DFT results

| formula | system | functional | remark | core-level Co 2p3/2 binding energy (from the Fermi level, calibrated to one measured line) [eV] |
|---|---|---|---|---|
| bare CoSi2(111), ending in a Si-Co-Si trilayer | surface Co atom (bonded to 7 Si, and to Cl of the adsorbate; 0.5 Å below the adsorbate-free surface's top heavy atom) beside reacted ZrCl4 (split into Cl3Zr (on Co and Si) and Cl (on Co and Si)), coverage 0.91 per nm² | r²SCAN ΔSCF on r²SCAN+rVV10 geometries | its lab check passed, but had no case like this; its calibration, in a metal, may not carry over; other products may be lower | 778.27 |
| bare Co(0001) | surface Co atom (bonded to H and 9 Co; level with the adsorbate-free surface's top heavy atom; one of 3 alike) beside the adsorbed product of the step aniline → NHPh* + H* (aniline dissociates at a bond to H), coverage 1.19 per nm² | r²SCAN ΔSCF on r²SCAN+rVV10 geometries | its lab check passed, but had no case like this; its calibration, in a metal, may not carry over; the product may have lower forms; about the mean of a spin-split line | 778.35 |